W(110)-(2×1)-O (0.5 ML, threefold hollow sites), H2 adsorbed, supercell area of 1.13 nm² by r²SCAN+rVV10 -> closest H···W contact, H of the molecule to W of the surface 3.40 Å, q_Bader of the adsorbed molecule 0.00 e